Computed values

With PBEsol + non-self-consistent spin-orbit coupling on rescaled r2SCAN geometries, we obtain for a freestanding 1.72-nm-thick (110)-oriented thin film of AlPt [P2₁3, cubic] (conduction along [11̄0] at 300 K, slab of 30 atomic layers cleaved to leave Al 0.65 Å above the underlying Al/Pt plane on each face) (remark: not checked against measurements) a ballistic conductance per width of 7.53 G₀/nm, a ballistic conductance per cross-sectional area of 0.339 ×10¹⁵ S/m², a ratio to the bulk's ballistic conductance per area of 1.70 and a ratio to the bulk's conductivity (at the same constant relaxation time) of 1.36.

Calculations on random substitution of nitrogen by carbon in Ta₂N [P3̄m1, trigonal] (mean over directions with stationary atoms, defect-to-lattice-site ratio 6.1:100, or 18% of the nitrogen positions) with r2SCAN + Kubo-Greenwood on PBEsol geometries (remark: not checked against measurements; the extrapolation to zero broadening is over 20% unsure; may be somewhat high, as the method gives the perfect crystal a resistivity too) yield a residual resistivity of 3.8 μΩ cm and a residual resistivity per defect concentration of 0.63 μΩ cm per % of sites.

With PBEsol ΔSCF on r2SCAN+rVV10 geometries, we obtain for a C atom (in C7H6O; bonded to 3 C) of reacted benzaldehyde (turned into C8H9O (with CH3 from the slab, on Si)) on TMS-functionalized α-cristobalite SiO₂(101) with 2.4 O-TMS and 2.4 OH per nm² (adsorbate coverage of 0.61 per nm²) (remark: its lab check passed, but had no case like this; one of several forms of this termination; other products may be lower) a core-level C 1s binding energy (from the vacuum level of the adsorbate-free surface, calibrated to one measured line) of 289.33 eV.

With r2SCAN+rVV10, we obtain for a surface N atom (bonded to 3 Al, and to C of the adsorbate; level with the adsorbate-free surface's top heavy atom) beside intact adsorbed acetic acid on clean (101̄0)-oriented AlN surface (adsorbate coverage of 1.08 per nm²) (remark: at best metastable, as a reacted form is lower) a shortest bond length N-Al of 1.87 Å, a longest bond length N-Al of 1.93 Å and a bond length N-C (to the adsorbate) of 1.53 Å.

Calculations on a H–F defect pair (Hᵢ–F_O) in beta-Ga₂O₃ [C2/m, monoclinic] (charge 0, at a 3-fold site of O, C1 symmetry, atom: the defect's H, with 2 Ga as neighbours) with r2SCAN yield a single-atom (Einstein) wavenumber (stiffest axis, with all other atoms held) of 1815 cm-1, a single-atom (Einstein) wavenumber (middle axis, with all other atoms held) of 1313 cm-1 and a single-atom (Einstein) wavenumber (softest axis, with all other atoms held) of 1005 cm-1.

Calculations on the reaction [C5H8O2]H* + RuO4 → [C5H8O2]ORuO2(OH)* at a full inhibitor layer of pivalic acid (bound by tBuCOOH + NH2* → C5H9O2* + NH3; 3.4 per nm²) on amorphous Si₃N₄ with surface densities of 4.3 NH₂ and 4.3 NH per nm² (A = 1.16 nm² per cell) with optB88-vdW//r2SCAN+rVV10 (remark: not checked against measurements; its edge-sharing tetrahedra may be unusually reactive; one patch of a glass that a learned potential made; the slab has a lower form) yield a reaction energy (from the separated reactants to the adsorbed products) of -0.84 eV.

With rev-vdW-DF2, we obtain for the decomposition of chemisorbed or physisorbed Ti(NH₂)F₂ to surface-bound Ti(NH)F₂ and H on N/Ti-terminated TiN(100) a N-H distance in the transition state (breaking bond) of 1.42 Å, a magnitude of the transition state's imaginary frequency (rigid slab) of 1175 cm-1, a net Bader charge on the adsorbate in the transition state of -0.20 e and a zero-point correction to the forward barrier of -0.16 eV.

Calculations on wz-Al₀.₇₅Sc₀.₂₅N with a cation-site Y concentration of 12.5% (fully relaxed, single Al₃₀Sc₁₂Y₆N₄₈ SQS) with r2SCAN+rVV10 yield a density of 3.679 g/cm³, an effective polar phonon frequency (perpendicular to c) of 576 cm-1 and an effective polar phonon frequency (along c) of 454 cm-1.